## Ga2AlInAs2Bi2 (Pm)
DFT (PBEsol) results
Bi–neighbour distance averaged over the 4 closest atoms: 2.719 Å